formula  symmetry  case  theory  result
AcIr3B2  P6/mmm  -  r²SCAN  density ρ 15.87 g/cc; signed distance to the hull of all other phases (positive above) 79 meV atom⁻¹; atomization energy per atom 6.79 eV/atom; density of states at the Fermi level 0.38 per eV per atom
CsNi3Sn5(0001) surface  P6/mmm, #191  spin-paired calculation  GGA-PBE  E_surf 0.22 J m-2
LaZrN2  P4/nmm  -  r²SCAN  net magnetization 0.00 μB/atom
MoPt  Pmma  (100) surface  GGA-PBE  E_surf 2.29 J m-2
NiPtGe  Pnma, #62  -  r²SCAN  net magnetization 0.00 μB/atom
α-CsPbI3  Pm-3m  -  HSE  calculated bandgap 1.76 eV
Pt3Ga/Ir(111) under −2% strain at 150 °C  -  -  VASP (RPBE)  normalized first moment of the d-projected DOS -2.43 eV; lowest energy of exchange with the subsurface layer 0.53 eV; adsorption energy per adsorbed CO -1.09 eV; stretching frequency ν(M–CO) at the on-top site 493 cm⁻¹
GaSb grown in a hydrogen ambient (10^−1 bar, 400 °C, anion share 1) with Zn at a doping level of 10^18.6 cm⁻³ and given a post-growth anneal at 400 °C  -  -  VASP (PBEsol with hybrid band edges)  common logarithm of the number of holes per cubic centimeter 18.60; acceptor ionization energy E_A 0.0107 eV; decimal logarithm of the compensation charge density in cm⁻³ 13.47; dopant supersaturation -0.551 eV
PbTh3Si4O16  C222  -  r2SCAN+rVV10  density ρ 6.78 g/cc; atomization energy per atom 6.84 eV/atom
AcTe  Fm-3m  -  r²SCAN  net magnetization 0.00 μB/atom
WSe2 (dopant: Ta, doping density: 10^20.65/cm³, growth: 1100 °C at anion share 0.5)  -  -  HSE06 defect energies with mass action  common logarithm of the number of holes per cubic centimeter 20.65; solid solubility as log10(atoms/cm³) 20.99; dopant supersaturation -0.232 eV
NaAs4O6Cl  P6/mmm  -  vdW-DF3-opt2  volume per atom 17.3 Å³ per atom